DFT results

Q: What does r2SCAN+rVV10 give for an antiparallel bilayer of GaSe-type InS with its upper layer shifted 7/12 of the cell's long diagonal from AbbA AccA stacking (sites lettered from the bottom, anions in capitals, AbbA BaaB is at 1/3) (remark: not checked against measurements)?
A: The energy relative to AbbA BaaB stacking is 15.14 meV per unit cell and the interlayer spacing between the facing atomic planes is 3.085 Å.